Li₂Bi₂O₂SSe [P4mm] by r2SCAN+D3(BJ) -> crystallographic density Dx 7.125 g/cm³, average nearest-neighbour interatomic distance 2.373 Å, a 3.919 Å, cell length c 8.725 Å, Li-site bond length averaged over the 8 nearest neighbours 2.616 Å
BeCd3Se2Te2 [Fmm2] by PBEsol+D3(BJ) -> electron effective mass m* 0.09 m_0
Sc6As2PSe3 [C2/m] by DFT (PBEsol) -> V/N 19.4 Å³/atom
GaBNP [P3m1], at a pressure of 2 GPa by DFT (PBEsol) -> softest optical mode frequency at q = 0 (negative if unstable) 154.5 cm^-1, isotropic average of the lattice thermal conductivity tensor at 300 K 146.5 W/(m K), basal-plane (⊥ c) lattice thermal conductivity at T = 300 K 170.7 W/(m K), c-axis lattice thermal conductivity at 300 K 98.15 W/(m K), Tr(κL)/3 at 300 K with zero isotopic mass variance 156.3 W/(m K)